PBEsol gives the TiVSn (001) surface (I4/mmm) (film thickness 7.1 Å) a surface energy of 1.00 J/m².

HSE12 predicts that the NaHgSe (010) surface (C2/m) (film thickness 8.0 Å) (remark: doubtful: it includes the strain energy of another functional's geometry) has a surface energy of 0.19 J/m².

r2SCAN predicts that the LaAuSn (11$\bar{2}$0) surface (P6$_3$mc) (film thickness 7.1 Å) (remark: doubtful: it includes the strain energy of another functional's geometry) has a surface energy of 1.10 J/m².

SOGGA gives the (100) surface of LaAg2Al2 (I4/mmm) (6.7 Å film) (remark: doubtful: it includes the strain energy of another functional's geometry) a surface energy of 1.33 J/m².

HSE06 gives the NbCoAl (010) surface (Pnma) (film thickness 3.9 Å) (remark: doubtful: it includes the strain energy of another functional's geometry) a surface energy of 2.21 J/m².

HISS gives the (010) surface of ScNbO4 (C2/c) (10.5 Å film) (remark: doubtful: it includes the strain energy of another functional's geometry) a surface energy of 1.11 J/m².

PBEsol predicts that the Zr$_5$FeZn$_4$ (110) surface (P4/mmm) (film thickness 9.2 Å) has a surface energy of 1.86 J/m².

HISS+SOC gives the (110) surface of V3Ir (Fm-3m) (6.3 Å film) (remark: doubtful: it includes the strain energy of another functional's geometry) a surface energy of 3.31 J/m².

MACE-MPA-0 (machine-learned potential) gives the HfZr$_5$In$_6$ (001) surface (Immm) (film thickness 19.8 Å) a surface energy of 1.18 J/m².

MACE-MPA-0 (machine-learned potential) gives the CsHgBrI$_2$ (100) surface (P2$_1$/m) (film thickness 7.8 Å) a surface energy of 0.06 J/m².

WC gives the Ba$_3$In$_2$Ge$_2$ (100) surface (Immm) (film thickness 11.2 Å) (remark: doubtful: it includes the strain energy of another functional's geometry) a surface energy of 0.83 J/m².

HSE06 predicts that the SrSn$_2$Se$_3$ (110) surface (Pmc2$_1$) (film thickness 11.3 Å) has a surface energy of 0.25 J/m².

PBEsol gives the SmNbO$_4$ (110) surface (C2/c) (film thickness 9.7 Å) a surface energy of 0.96 J/m².

PBEsol predicts that the KLi$_2$F$_3$ (100) surface (I4/mmm) (film thickness 5.6 Å) has a surface energy of 0.43 J/m².

PET-OMat-S (machine-learned potential) gives the NiAg$_8$ (110) surface (I4/mmm) (film thickness 12.0 Å) a surface energy of 0.79 J/m².

PBEsol gives the (101) surface of Nb5Ir4Pd (P4/mmm) (5.6 Å film) a surface energy of 3.02 J/m².

SevenNet-l3i5 (machine-learned potential) gives the HfTaC$_2$ (001) surface (P4/nmm) (film thickness 9.0 Å) a surface energy of 1.78 J/m².

HSE06 predicts that the Ba$_2$SrGa (110) surface (P4/mmm) (film thickness 8.7 Å) (remark: doubtful: it includes the strain energy of another functional's geometry) has a surface energy of 0.39 J/m².

r2SCAN predicts that the ordered In$_{0.25}$Al$_{0.75}$As$_{0.5}$Sb$_{0.5}$ (11$\bar{2}$0) surface (P3m1) (film thickness 10.6 Å) has a surface energy of 0.45 J/m².

r2SCAN predicts that the (11-20) surface of CdHgO2 (R-3m) (7.0 Å film) has a surface energy of 0.56 J/m².

MACE-MPA-0 (machine-learned potential) gives the (110) surface of HfRhCoGa (F-43m) (8.6 Å film) a surface energy of 1.68 J/m².

HSE06 predicts that the (100) surface of PdAu3In2 (C2/m) (5.9 Å film) (remark: doubtful: it includes the strain energy of another functional's geometry) has a surface energy of 0.91 J/m².

r2SCAN gives the ordered Cd$_{0.8}$Zn$_{0.2}$Se$_{0.4}$Te$_{0.6}$ (010) surface (Imm2) (film thickness 8.8 Å) a surface energy of 0.30 J/m².

PBEsol predicts that the IrAsTe (001) surface (P2$_1$/c) (film thickness 15.5 Å) has a surface energy of 1.04 J/m².

PET-OMat-S (machine-learned potential) predicts that the ErTlSe$_2$ (11$\bar{2}$0) surface (R$\bar{3}$m) (film thickness 4.1 Å) has a surface energy of 0.35 J/m².

r2SCAN+SOC predicts that the Zr$_2$MoB$_6$ (10$\bar{1}$0) surface (P6/mmm) (film thickness 18.6 Å) (remark: doubtful: it includes the strain energy of another functional's geometry) has a surface energy of 2.68 J/m².

HISS gives the inverse Heusler Mn$_2$CoGa (110) surface (film thickness 6.0 Å) (remark: doubtful: it includes the strain energy of another functional's geometry) a surface energy of 1.01 J/m².

LDA predicts that the K$_2$PdS$_2$ (010) surface (Cmc2$_1$) (film thickness 5.7 Å) (remark: doubtful: it includes the strain energy of another functional's geometry) has a surface energy of 0.43 J/m².

PET-MAD-S 1.6 (machine-learned potential) predicts that the Ru$_5$Rh (11$\bar{2}$0) surface (P$\bar{6}$m2) (film thickness 5.4 Å) has a surface energy of 3.42 J/m².

r2SCAN gives the (10-10) surface of WCo (R-3m) (6.2 Å film) a surface energy of 2.76 J/m².

PBEsol predicts that the (101) surface of Au8Al (I4/mmm) (3.6 Å film) has a surface energy of 1.22 J/m².

LDA+SOC predicts that the (10-10) surface of PdAuSb2 (P-3m1) (14.7 Å film) has a surface energy of 0.75 J/m².